With r²SCAN+rVV10, we obtain for the reaction Hf(NMe2)4 → C8H23HfN4* + H* (by C-H scission; Hf(NMe2)4 = tetrakis(dimethylamido)hafnium) at a full inhibitor layer of 3-hexyne (bound by hexyne → C6H9* + ½ H2; 3.4 per nm²) on clean cobalt (0001) surface (lateral cell area: 1.47 nm²) a Bader charge of the reacting Co atom at the transition state of 0.05 e, a Bader charge of the reacting C atom at the transition state of 0.51 e and a Bader charge of the reacting H atom at the transition state of -0.23 e.
With ωB97M-V//PBE0-D3(BJ), we obtain for the gas-phase reaction Ca(OEt)2 → CaH(OEt) + MeCHO (remark: not checked against measurements) an enthalpy of reaction at 298 K of 217.5 kJ/mol, a Gibbs energy change on reaction at 298 K and 1 bar of 167 kJ/mol, a Gibbs energy change on reaction at 500 K and 1 bar of 131 kJ/mol and a Gibbs energy change on reaction at 700 K and 1 bar of 95 kJ/mol.
Calculations on Si-terminated CoSi2(111): SiI3OC(CH3)(CHC(CH3)(O))* -> SiI2OC(CH3)(CHC(CH3)(O))* + I* with harmonic transition-state theory on optB88-vdW//rev-vdW-DF2 (remark: the same calculation in rev-vdW-DF2 missed its lab check on barriers; a lower, chelated state may have been missed) yield a log10 k_fwd (s⁻¹) at 200 °C of 7.8, a log10 k_fwd (s⁻¹) at 300 °C of 8.7 and a log10 k_fwd (s⁻¹) at 400 °C of 9.3.
Calculations on the etch reaction AlF3(s) + 2 HBr(g) → AlFBr2(g) + 2 HF(g) of bulk AlF3 crystal (R-3c) with r²SCAN+rVV10 yield an energy of the overall reaction per atom removed of 3.87 eV.
Calculations on an O atom (bonded to 2 In and 1 Ga; 2.64 Å from the defect) at interstitial H (charge -1; as H on metal; nearest metals In at 1.9 Å, In at 1.9 Å, Ga at 2.5 Å, Ga at 2.6 Å and In at 3.2 Å) in amorphous In-Ga mixed oxide with a molar In-to-Ga ratio of 2:1 with HSE06 on r²SCAN geometries (remark: such values missed their lab check; a learned potential made the glass; usually not the lowest form at this charge; includes a lasting rearrangement of the glass) yield a ¹⁷O QCC (C_Q) of 5.42 MHz.
Calculations on the etch step H(g) → H (on the site's own Si), with the surface's Si-Si (the named bond) parted (the first reaction of H• near the Si-Si back bond of (*Si)(*SiH)SiH2; once the site has reacted with 1 H2) on (110) surface of silicon with every outermost atom terminated by a single hydrogen atom (periodic slab with a lateral area of 1.25 nm²) with r²SCAN+rVV10 (remark: not checked against measurements) yield a product energy minus the sum of the isolated reactant energies of -1.49 eV.
Calculations on gaseous GaMe(O2CH) (name: (formato)(methyl)gallium) with CCSD(T)//ωB97X-D3(BJ) (remark: not checked against measurements) yield a vertical IP of 7.88 eV, an ionization energy (adiabatic) of 6.68 eV, a vertical electron affinity EA_v of 1.07 eV, an EA_ad of 1.65 eV and an anion VDE of 2.28 eV.
Calculations on [Hf(OH)5(H2O)]− in water (octahedrally coordinated, singlet spin state) with B3LYP-D4/C-PCM with no outer waters yield a r(O–H) for the most positive H of 0.971 Å, a ZPE of 217.6 kJ/mol and a number of atoms directly bonded to the hafnium atom of 6.
With ωB97M-V/SMD//B3LYP-D4, we obtain for the aqueous cleavage of the Si-O bond of Si(OH)3-OH by HF2⁻ with NH4⁺ (3 additional explicit water molecules, 1 M preassociated etchant, associative pathway) (remark: this method missed its lab check) an in vacuo electronic energy contribution to the free energy of activation at 25 °C of -31.4 kJ/mol, a continuum solvation component of the Gibbs free energy barrier at 25 °C of 16.1 kJ/mol, a ΔZPE term of the free-energy barrier ΔG‡ at 25 °C of 9.5 kJ/mol, a thermal enthalpy term ΔH‡_therm of the Gibbs energy of activation at 25 °C of -3.4 kJ/mol and a −TΔS contribution to ΔG‡ at 25 °C of 57.6 kJ/mol.
With r²SCAN-D4/SMD//B3LYP-D4 with no outer waters, we obtain for the aqueous conversion of [MoO2(C2H2O4)(C2O4)(OH)]⁻ (distorted octahedral, singlet, ligand bound by 3 carboxyl O, protonated at carboxyl O ×2) to [MoO2(C2HO4)(C2O4)]⁻ (octahedral, singlet, ligand bound by 4 carboxyl O, protonated at carboxyl O) (balanced by liquid water; ligand, in any protonation state: oxalate) (remark: not checked against measurements) a ΔG°(25 °C) of -15.3 kJ/mol.
Calculations on CH3O adsorbed on Rh(211) with rev-vdW-DF2 yield a closest O(ads)–Rh(surf) contact of 2.06 Å, a d(C–H) in the adsorbate of 1.10 Å and a d(C–O) in the adsorbate of 1.43 Å.
Calculations on the initial uptake of MoOCl4 after the inhibitor pyridine (100 Pa; a layer with a one-molecule gap in each cell wherever it stays) on bare TiN(100) versus amorphous SiO2 with 4.1 OH per nm² (precursor at 10 Pa) with transition-state theory on rev-vdW-DF2//r²SCAN+rVV10 (no better than guessing on published processes) (remark: this method missed its lab check on sticking probabilities; first steps on ideal surfaces, not a film's selectivity; one patch of a glass that a learned potential made; the limits are for a further step that takes 1 s or no time; the slab has a lower form; this approach missed its lab check on selectivity; uptake on TiN(100) may be too high) yield a lower limit of log10 of the uptake rate on TiN(100) over that on SiO2 at 400 °C of -0.9 and an upper limit of the base-10 logarithm of the uptake rate on TiN(100) relative to SiO2 at 400 °C of 2.9.
Calculations on interstitial I in Cu (Fm-3m) (I takes a site of Cu and pushes that atom out, under 1 bar of I2, if no compound forms) with PBEsol on rescaled r²SCAN geometries (remark: not checked against measurements; the small cell strains the interstitial, raising its energy) yield a base-10 logarithm of the solid solubility of iodine at 100 °C in atoms per matrix atom of -83.5, a base-10 logarithm of the solid solubility of iodine at 400 °C in atoms per matrix atom of -47.8 and a base-10 logarithm of the solid solubility of iodine at 800 °C in atoms per matrix atom of -31.2.
Calculations on the Ti_{i} defect in 4H-carborundum (4H polytype, charge 0, spin 1, about Cs symmetry, nucleus: Si with 4 C at 1.80 to 1.98 Å and 1 Ti at 2.20 Å, 2.2 Å from the atom with the most spin) with HSE (remark: the ground state is unsure; the isotropic part lacks core polarization) yield an isotropic HFCC of ²⁹Si of 14.5 MHz and an anisotropic HF interaction constant b for ²⁹Si (defined by A∥ = a + 2b) of -0.91 MHz.
Calculations on wurtzite GaN alloyed with In at 33.3% of the cation sites (fully relaxed, single Ga32In16N48 SQS, single domain) with HSE (remark: not checked against measurements) yield a piezoelectric coefficient e33 of 0.92 C/m², a piezoelectric coefficient e31 of -0.47 C/m², a piezoelectric coefficient e15 of -0.33 C/m² and a piezoelectric stress constant e31,f of a clamped thin film of -0.75 C/m².
Calculations on interstitial Cr in B-Ta2O5 (C2/c) (with the pure elements as reservoirs) with HSE (remark: a lower state may be missing; an unsure finite-size correction; a hybrid suits this metal reservoir poorly; not checked against measurements) yield a formation energy in the +6 charge state with the Fermi level at the valence band maximum of -12.89 eV.
Calculations on the band of the O-H stretch of hydrogen-bonded OH bonded to Si (one mode per cell) at the reacting site after the step O-H* + O-HfCl3* → (O)2HfCl2* + HCl (earlier: HfCl4 binds at O-H and loses Cl as HCl) on SiO2 (amorphous, surface OH: 4.1 nm⁻²) (lateral cell size 1.5 nm²) with rev-vdW-DF2 (remark: not checked against measurements; one small patch, and a learned potential made the glass; the product may have lower forms) yield an IR band intensity per simulation cell (electric field along the surface normal) of 0.7 km/mol.
With B2GP-PLYP-D3(BJ)//ωB97X-D3(BJ), we obtain for gaseous RuOF3⁻ (singlet, anion of: trifluorooxoruthenium) (remark: a ground state's spin is unsure) a singlet–triplet electronic energy gap (ET − ES) of 0.60 eV and a ΔEel (quintet − singlet) of 0.36 eV.
Calculations on an O atom (bonded to 1 In, 1 Ga and 2 Zn at 1.90 to 2.19 Å) in In-Ga-Zn oxide (amorphous, 2:1:3 metal atomic ratio) (defect-free, melt-quenched sample 1) with HSE06 on r²SCAN geometries (remark: such values missed their lab check; a learned potential made the glass) yield a ¹⁷O QCC (C_Q) of -1.39 MHz.
With HSE, we obtain for Pca2_1 Hf0.5Zr0.5O2:(Gd,Ga) with 6.25% Gd and 6.25% Ga on the cation sublattice and 3.12% charge-compensating V_O on the O sublattice (fully relaxed, single Hf14Zr14Gd2Ga2O62 SQS) a mean static dielectric constant at fixed strain of 24.6, a static k value along the long a-axis at fixed strain of 19.8, a clamped static relative permittivity along b of 24.7 and an ε33^S (static, polar axis c) of 29.4.
Calculations on the reaction RuO4 → RuO3* + O* at a full inhibitor layer of thiophene (bound by thiophene → C4H4S*; 2.5 per nm²), less one molecule per cell, on clean ruthenium (0001) surface (lateral cell area: 1.57 nm²) with rev-vdW-DF2//r²SCAN+rVV10 (remark: not checked against measurements; other bonds change too) yield a reaction energy from the separated reactants to the adsorbed products of -3.99 eV.
With a collision-limit estimate on r²SCAN-D4//PBE0-D3(BJ), we obtain for the gas-phase reaction SeH(tBu) → SeH + tBu (remark: not checked against measurements) an upper-bound log10 k(p→∞) at 200 °C, with k in s⁻¹ of -6.5, an upper-bound log10 k(p→∞) at 300 °C, with k in s⁻¹ of -2.2 and an upper-bound log10 k(p→∞) at 400 °C, with k in s⁻¹ of 0.8.
Calculations on the reaction Al* + 3 F* + 2 H(Me2amd)(g) → Al vacancy + AlF(Me2amd)2(g) + 2 HF(g) (Me2amd = N,N'-dimethylacetamidinate) at a top Al atom (originally bonded to 2 O and 2 F) on amorphous Al2O3 with 7.2 F/nm² (lateral cell area of 1.11 nm²) with RPBE//r²SCAN+rVV10 (remark: r2SCAN+rVV10 missed its lab check on which materials etch; one patch of a glass that a learned potential made; the surface is metastable, as it has a lower form) yield an energy of the overall reaction per atom removed of 2.28 eV.
Calculations on Ag6/W(110) (putative global minimum, unreacted with the surface) with RPBE (remark: the same calculation in r2SCAN+rVV10 missed its lab check) yield a −E_form per atom of the adsorbed cluster, relative to isolated adatoms (positive = stable) of 0.02 eV, an E_detach (one atom to an isolated adatom) of 0.05 eV, an energy per metal atom referenced to the bulk phase of the metal of -0.32 eV, a per-atom atomisation energy of the adsorbed cluster into gas-phase atoms, leaving the clean slab of 2.33 eV, an energy required to break up into separate 4- and 2-atom clusters on the surface of 0.05 eV and an energy required to break up into separate 3- and 3-atom clusters on the surface of 0.09 eV.
With GGA-PBEsol, we obtain for P21/c Hf0.5Zr0.5O2 with 12.5% of the cations replaced by Sc and 12.5% by Nb (fully relaxed, single Hf12Zr12Sc4Nb4O64 SQS) (remark: not checked against measurements) a tr(ε∞)/3 of 5.35.
Calculations on the 180° domain wall parallel to (10-10) in Al0.574Zn0.213Ti0.213N (wurtzite, P6_3mc) (IDB* zigzag wall, one random alloy configuration, 216-site supercell) with HSE06 on r²SCAN+rVV10 geometries (remark: not checked against measurements) yield a σDW of 199 mJ/m².
Calculations on one Ag atom on free-standing monolayer 1H-MoS2 with O in place of both S atoms of one column (where it lands) with r²SCAN+rVV10 yield a q_Bader(Ag) of 0.35 e, a Hirshfeld spin population of Ag, N↑ − N↓ of 0.41 μ_B, a spin moment of the whole cell (N↑ − N↓) of 1 μ_B, a nearest-neighbour Ag–O distance of 2.45 Å and a nearest-neighbour Ag–S distance of 2.72 Å.
Calculations on a recoiling C atom in C (Fd-3m) (bonded to 4 C, 184-atom cell at 0 K, kicked about 3° off [111], 3° from pointing at a bonded neighbour, on a line that passes 0.1 Å from the C atom 1.5 Å ahead, one trajectory after a recoil of 35.7 eV) with r²SCAN molecular dynamics yield a recoil atom kinetic energy after 23.73 fs of 1.91 eV, a recoil atom kinetic energy after 35.57 fs of 1.25 eV, a recoil atom kinetic energy after 54.54 fs of 0.26 eV, a recoil atom kinetic energy after 81.93 fs of 0.27 eV and a recoil atom kinetic energy after 121.56 fs of 0.04 eV.
With GGA-PBEsol, we obtain for the (10-14)[1-210] symmetric tilt grain boundary in hcp Os (remark: the same calculation in r2SCAN missed its lab check) an excess energy of the grain boundary per unit area of 2.314 J/m^2.
With DD-RSH-CAM, we obtain for the Pb_{Zn} defect in ZnInGaO4 (IGZO) (R3m, #160) (remark: spin-orbit coupling matters here, and is left out; a charge may not be stable; the host's gap may be too wide) a double donor level (2+/+) above Ev of 3.16 eV, a double donor level (2+/+) below Ec of 1.31 eV, a donor level (+/0) above Ev of 3.34 eV and a donor level (+/0) below Ec of 1.13 eV.
With PBE0-D3(BJ)//ωB97X-D3(BJ), we obtain for the post-reactive complex in the gas-phase reaction of Ir(CH2CHCH2)(CO)3 with HI to give IrI(CO)3 and CH3CHCH2 (singlet state) (remark: not checked against measurements) a H(298 K) − ΣH(free reactants, 298 K) of -131.1 kJ/mol.
Calculations on gaseous Mo(dmae)⁻ (quintet, rearranged, anion of: (2-dimethylaminoethoxo)molybdenum) with ωB97X-D3(BJ) (remark: a ground state's spin is unsure) yield a ZPE of 3.903 eV.